Simulation summary

a calculation of effective masses (r2SCAN on HSE06's structure, without spin-orbit coupling) run on Na₅AgSb₂S₆ (space group Pm) finished: distance from the holes' edge to the other spin's = 0.00 eV, mean mass of the heavier carrier = 1.21 mₑ
a calculation of effective masses (r2SCAN on HSE06's structure, without spin-orbit coupling) run on sodium aluminum sulfide Na₅AlS₄ (space group P-42m) finished: distance from the holes' edge to the other spin's = 0.00 eV
a calculation of effective masses (r2SCAN on HSE06's structure, without spin-orbit coupling) run on fergusonite YNbO₄ (space group C2/c) finished: distance from the holes' edge to the other spin's = 0.00 eV
a calculation of effective masses (r2SCAN on HSE06+D3's structure, without spin-orbit coupling) run on SnGeI4 (space group P2/m) finished: distance from the holes' edge to the other spin's = 0.00 eV
a calculation of effective masses (r2SCAN on HSE06's structure, without spin-orbit coupling) run on Bi₂TeO₆ (space group Cmce) finished: distance from the holes' edge to the other spin's = 0.00 eV
a calculation of effective masses (r2SCAN on HSE06's structure, without spin-orbit coupling) run on ZnSiAs₂ (space group P-42c) finished: distance from the holes' edge to the other spin's = 0.00 eV, mean mass of the heavier carrier in r2SCAN = 0.34 mₑ
a calculation of effective masses (r2SCAN on HSE06's structure, without spin-orbit coupling) run on AgScSe2 (space group R-3m) finished: distance from the holes' edge to the other spin's = 0.00 eV, mean mass of the heavier carrier in r2SCAN = 1.24 mₑ
a calculation of effective masses (r2SCAN on HSE06's structure, without spin-orbit coupling) run on Tl₂HgSiS₄ (space group I-42m) finished: distance from the holes' edge to the other spin's = 0.00 eV, mean mass of the heavier carrier in r2SCAN = 1.42 mₑ
a calculation of effective masses (r2SCAN on HSE06's structure, without spin-orbit coupling) run on yttrium zirconium tantalum oxide YZr₂TaO₈ (space group P2/c) finished: distance from the holes' edge to the other spin's = 0.00 eV
r2SCAN+D4 run on Li₆BAs₃ (space group R-3c) finished: distance from the holes' edge to the other spin's = 0.00 eV
a calculation of effective masses (r2SCAN on HSE06's structure, without spin-orbit coupling) run on CdZnSi₂As₄ (space group I-4) finished: distance from the holes' edge to the other spin's = 0.00 eV, mean mass of the heavier carrier in r2SCAN = 0.41 mₑ
a calculation of effective masses (r2SCAN on HSE06's structure, without spin-orbit coupling) run on spinel ZnAl₂S₄ finished: distance from the holes' edge to the other spin's = 0.00 eV
a calculation of effective masses (r2SCAN on HSE06's structure, without spin-orbit coupling) run on LiNbO3-type ZnSnO₃ finished: distance from the holes' edge to the other spin's = 0.00 eV
a calculation of effective masses (r2SCAN on HSE06's structure, without spin-orbit coupling) run on BaSrSeS (space group R3m) finished: distance from the holes' edge to the other spin's = 0.00 eV
a calculation of effective masses (r2SCAN on HSE06+D3's structure, without spin-orbit coupling) run on indium gallium sulfide InGaS₃ (space group Ama2) finished: distance from the holes' edge to the other spin's = 0.00 eV
a calculation of effective masses (r2SCAN on HSE06's structure, without spin-orbit coupling) run on NaBa₃SbO₆ (space group R-3c) finished: distance from the holes' edge to the other spin's = 0.00 eV
a calculation of effective masses (r2SCAN on HSE06's structure, without spin-orbit coupling) run on Mg₆SbAsN₂ (space group P4/mmm) finished: distance from the holes' edge to the other spin's = 0.00 eV, mean mass of the heavier carrier in r2SCAN = 0.31 mₑ
a calculation of effective masses (r2SCAN on HSE06's structure, without spin-orbit coupling) run on Sr2BiSbO6 (space group P21/c) finished: distance from the holes' edge to the other spin's = 0.00 eV
a calculation of effective masses (r2SCAN on HSE06's structure, without spin-orbit coupling) run on CsSbO2 (space group C2/c) finished: distance from the holes' edge to the other spin's = 0.00 eV
a calculation of effective masses (r2SCAN on HSE06's structure, without spin-orbit coupling) run on cubic perovskite BaSnO₃ finished: distance from the holes' edge to the other spin's = 0.00 eV
a calculation of effective masses (r2SCAN on HSE06+D3's structure, without spin-orbit coupling) run on PtGeS3 (space group Pmma) finished: distance from the holes' edge to the other spin's = 0.00 eV
a calculation of effective masses (r2SCAN on HSE06's structure, without spin-orbit coupling) run on Cu₂SiS₃ (space group Imm2) finished: distance from the holes' edge to the other spin's = 0.00 eV, mean mass of the heavier carrier in r2SCAN = 1.09 mₑ
a calculation of effective masses (r2SCAN on HSE06's structure, without spin-orbit coupling) run on LiZnBO₃ (space group C2/c) finished: distance from the holes' edge to the other spin's = 0.00 eV
a calculation of effective masses (r2SCAN on HSE06+D3's structure, without spin-orbit coupling) run on indium aluminum selenide InAlSe₃ (space group Cmc2₁) finished: distance from the holes' edge to the other spin's = 0.00 eV
a calculation of effective masses (r2SCAN on HSE06's structure, without spin-orbit coupling) run on tin oxide Sn₃O₄ (space group P2₁/c) finished: distance from the holes' edge to the other spin's = 0.00 eV, mean mass of the heavier carrier in r2SCAN = 1.43 mₑ
a calculation of effective masses (r2SCAN on HSE06's structure, without spin-orbit coupling) run on CdZnGe2O6 (space group R3) finished: distance from the holes' edge to the other spin's = 0.00 eV
a calculation of effective masses (r2SCAN on HSE06's structure, without spin-orbit coupling) run on RbMgBO₃ (space group P2₁3) finished: distance from the holes' edge to the other spin's = 0.00 eV
a calculation of effective masses (r2SCAN on HSE06's structure, without spin-orbit coupling) run on Ba2AlSbO6 (space group Fm-3m) finished: distance from the holes' edge to the other spin's = 0.00 eV
a calculation of effective masses (r2SCAN on HSE06's structure, without spin-orbit coupling) run on RbCdBO₃ (space group P2₁3) finished: distance from the holes' edge to the other spin's = 0.00 eV
a calculation of effective masses (r2SCAN on HSE06's structure, without spin-orbit coupling) run on Mg₆SbPN₂ (space group P4/mmm) finished: distance from the holes' edge to the other spin's = 0.00 eV, mean mass of the heavier carrier in r2SCAN = 0.41 mₑ
a calculation of effective masses (r2SCAN on HSE06's structure, without spin-orbit coupling) run on YSnSbO₆ (space group Pna2₁) finished: distance from the holes' edge to the other spin's = 0.00 eV
r2SCAN+D4 run on Sb₃AsO₂S₄ (space group P1) finished: distance from the holes' edge to the other spin's = 0.00 eV